Compound  Symmetry  System  Method  Remark  Result
Fm-3m MgO(100) on F-43m ZnSe(110)  -  -  r2SCAN+rVV10  -  ideal work of separation (W_sep) 0.281 J m-2; minimum atom–atom distance between film and substrate 2.95 angstrom; potential step due to the interface dipole -0.0435 eV
tetragonal SnO2(100) covered by cubic La2O3(110)  -  -  r2SCAN+rVV10  -  ideal work of separation (W_sep) 0.829 J m-2; minimum atom–atom distance between film and substrate 1.97 angstrom; potential step due to the interface dipole -2.00 eV
Bi2Pt2O7  Fd-3m, cubic  (110) slab  DFT (r2SCAN)  -  surface formation energy 1.11 J m-2
BaLaSi2  Cmcm, orthorhombic  -  r2SCAN+rVV10  -  work of adhesion to the MgO(001) surface from r2SCAN with the rVV10 van der Waals correction 0.32 J m-2; r2SCAN+rVV10 interface energy with MgO(001) 1.54 J m-2; r2SCAN+rVV10 wetting ratio with MgO(001) 0.27
cubic MgAu(110) contact on B1 MgO(100), coincidence cell 2  -  -  r2SCAN+rVV10 with HSE06 band edges  this method failed a lab check: a barrier's change between two metals on one substrate  Schottky barrier height for electrons 3.34 eV; Schottky barrier height for holes 3.35 eV
P63/mmc Co(10-10) on Pnma LaBO3(100)  -  -  r2SCAN+rVV10 with HSE06 band edges  this method failed a lab check: a barrier's change between two metals on one substrate  Schottky barrier height for electrons 3.09 eV; Schottky barrier height for holes 3.64 eV
CaZrO3(001) covered by Rh(001)  -  -  r2SCAN+rVV10  -  interfacial separation 1.67 angstrom
monolayer WS2 on a Re(0001) electrode  -  -  r2SCAN+rVV10 with HSE06 band edges  this method failed a lab check: a barrier's change between two contacts, against spectra  Schottky barrier height for electrons 0.639 eV; Schottky barrier height for holes 1.43 eV
CdIn2GeN4  Pmn21  carriers: holes  hybrid DFT (HSE06)  -  HSE06 hole effective mass along the lightest direction 0.71 m₀; HSE06 hole effective mass along the heaviest direction 2.17 m₀; assured hole DOS mass m_dh calculated with the HSE06 hybrid functional 1.66 m₀; HSE06 hole complexity factor 1.5; assured HSE06 complexity factor for holes 1.5; HSE06 minimum direct VB1–VB2 splitting near the VBM 0.00 eV
WS2 on Mo0.25W0.75Te2  -  -  r2SCAN+rVV10 with HSE06 band edges  this method failed a lab check: barrier for holes  valence band offset ΔE_v (positive if lower in the top layer) 0.995 eV
Zr3Y on amorphous ZrO2  -  -  DFT (r2SCAN)  a learned potential made the glass; this method failed a lab check: effective work function on HfO₂  effective workfunction Φ_eff 3.66 eV
rock-salt NiO(100) covered by face-centered cubic Al(100)  -  -  r2SCAN+rVV10  this method failed a lab check: work of separation  ideal work of separation (W_sep) 2.40 J m-2
R-3m BaGeF6(10-10) on P21/c TaON(100)  -  -  r2SCAN+rVV10  -  ideal work of separation (W_sep) 0.724 J m-2; minimum atom–atom distance between film and substrate 2.23 angstrom; potential step due to the interface dipole -0.810 eV
hexagonal Ru2B3(10-10) contact on hexagonal AlN(10-10)  -  -  r2SCAN+rVV10 with HSE06 band edges  this method failed a lab check: a barrier's change between two metals on one substrate  Schottky barrier height for electrons 2.64 eV; Schottky barrier height for holes 3.01 eV
tetragonal BaTiO3(210) covered by orthorhombic ThSe2(101), coincidence cell 3  -  -  r2SCAN+rVV10  -  ideal work of separation (W_sep) 1.18 J m-2; minimum atom–atom distance between film and substrate 2.13 angstrom; potential step due to the interface dipole 1.60 eV
Pnnm CuSe2(101) on Fm-3m TiC(100)  -  -  r2SCAN+rVV10  -  ideal work of separation (W_sep) 0.936 J m-2; minimum atom–atom distance between film and substrate 1.94 angstrom; contact potential 0.534 eV